First-principles data

DFT-r2SCAN run on reconstructed m-HfO2(001), clean until 11.4 O per nm² were replaced by S, recoil ejection of S from the surface, sulfur at a depth of 1.84 Å from the slab's highest atom, attached through 6 S–Hf bonds, recoiling perpendicularly outward, 0 K, 1.06 nm² cell finished: mean length of its S-Hf bonds to the surface before the kick = 2.89 Å, initial Bader charge of the S recoil atom = -1.16 e, mean Bader charge ⟨q_Hf⟩ of its bonding partners before the recoil = 2.40 e